Calculated properties

| formula | case | method | remark | initial-state Ga 1s binding-energy shift (relative to its element's mean in the defect-free film) [eV] | initial-state Ga 1s binding-energy shift (relative to the same atom without the defect) [eV] |
|---|---|---|---|---|---|
| InGaZnO4 (amorphous, quench rate = 270 K/ps) | Ga atom (bonded to 4 O; 3.48 Å from the defect) at an O vacancy (charge 0; the missing O was bonded to 1 In, 1 Ga and 1 Zn; nearest metals Zn at 1.3 Å, Ga at 2.0 Å, In at 2.4 Å, Ga at 3.2 Å and Ga at 3.5 Å) | DFT (r2SCAN) | not checked against measurements; a learned potential made the glass; with the core hole its sign may differ | 0.01 | -0.16 |